Simulation summary

## HfZrCO in R3m
PBEsol results
remark: without LO-TO splitting
ω_max(Γ): 658 cm-1

## Cu-Ni-Al compound CuNiAl₂ in P4/mmm
PBE results
mean atomic volume: 13 Å3/atom

## ScCuS2 in P3m1, (11-20) surface, 9.3 Å film
HSEsol results
CBM depth below vacuum: 3.5 eV

## GeSi₂N₄ in P2₁/m
PBEsol results
remark: doubtful: it includes the strain energy of another functional's geometry
E_f: -1.0 eV per atom

## chalcopyrite ZnGeP₂
LDA results
E_f: -0.2 eV per atom
lab value: formation enthalpy -96.7 kJ/mol, or -0.251 eV/atom

## HfO2 in P21212, (010) surface, 10.3 Å film
HSE06@PBE results
ionization potential (IP): 5.5 eV

## rock-salt HfC in Fm-3m, neutral Hf vacancy, 32-atom cell
vdW-DF2 results
density of states within about 0.4 eV of the Fermi energy: 0.244 states/eV per atom

## Ti-W compound TiW₂ in P3̄m1, zirconium substitutional on titanium, 1 in 9
PBE results
remark: doubtful: it includes the strain energy of another functional's geometry
energy of substitution: 0.7 eV

## HfZrS₄ (hafnium zirconium sulfide) in C2/m
PBE0@PBE results
theoretical direct gap Eg,dir: 2.347 eV

## CsCl-type LaHg, neutral vacancy on the lanthanum sublattice, 32-atom cell, Hg-rich
r²SCAN+rVV10 results
remark: doubtful: it includes the strain energy of another functional's geometry
defect formation enthalpy ΔHf: 0.7 eV

## ThRu₂Ge₂ (thorium ruthenium germanide) in I4/mmm, (100) slab, 4.2 Å film
r²SCAN+D3(BJ)+SOC results
density of states within about 0.2 eV of the Fermi energy: 0.755 states/eV per atom

## ScYN₂ (scandium yttrium nitride) in P4/mmm, (110) slab, 7.0 Å film
PBEsol results
CBM depth below vacuum: 3.1 eV